First-principles data

Within rev-vdW-DF2, BH2 adsorbed on Mo(110) precovered with 1.7 (CH3)3CN per nm² (1.75 nm² cell) is found to have a shortest bond from adsorbate B to surface Mo of 2.15 Å, a shortest bond from adsorbate H to surface Mo of 2.10 Å and a B-H bond length within the adsorbate of 1.25 Å.